crystal; space group; case; method; remark; formation energy E_f [eV]
triclinic ordered Ta0.5Nb0.5C; P-1, no. 2; neutral vacant Ta site (site 2 of 2), 32-atom supercell, referenced to the pure elements; r2SCAN+D3(BJ)-ATM+SOC; doubtful: it includes the strain energy of another functional's geometry; 4.7
rhombohedral La8AsTe4S3; R-3m, no. 166; neutral vacant La site (next to 3 S and 3 Te), 32-atom supercell, referenced to the pure elements; DFT-PBEsol; -; 2.7